First-principles data

crystal  symmetry  case  theory  remark  result
monoclinic MnCaF5  C2/c  zinc-for-manganese substitution (Zn_Mn), 1 out of 4  r2SCAN  not the ground state  calculated width of the largest electronic gap close to EF 0.677 eV; calculated HOMO-LUMO energy gap ΔEHL 0.175 eV
ordered GaTe0.5Se0.25S0.25  -  neutral gallium-site vacancy (V_Ga) (site 5 of 8) in a sheet, 32-atom host supercell  HSE06  -  calculated width of the largest electronic gap close to EF 1.681 eV; calculated HOMO-LUMO energy gap ΔEHL 0.222 eV; net spin magnetization integrated over the cell 1 Bohr magnetons; maximum local spin moment 0.361 Bohr magnetons